DFT results

amorphous InGaZnO4, In atom (bonded to 5 O; 2.73 Å from the defect) at interstitial H (charge -1; as a hydroxyl; nearest metals Ga at 2.4 Å, In at 2.5 Å, In at 2.7 Å, In at 2.9 Å and In at 3.1 Å) by LAK on r2SCAN geometries (remark: such values missed their lab check, which had only other elements; a learned potential made the glass; metals trap two of the electrons, and in HSE06 such forms are almost never as stable as charge +1; includes a lasting rearrangement of the glass) -> C_Q(¹¹⁵In) 325 MHz
non-crystalline SiO2, reaction Si-O + H2O → Si-OH + H-O of one molecule with one Si-O bond, in the product structure for one 1.63 Å bond of the attacked SiO4 unit, selected for low transition-state energy, the leaving O bridging 2 Si at an angle of 117° by r2SCAN+rVV10 (remark: a learned potential made the glass; the attacked bond doesn't fully break) -> internuclear distance r between the attacked silicon and the leaving oxygen 2.02 angstrom, distance of the molecule's oxygen atom from the attacked silicon atom 1.65 angstrom, distance of the transferred hydrogen atom from the molecule's oxygen atom 2.14 angstrom, distance between the leaving O and the transferred H 0.98 angstrom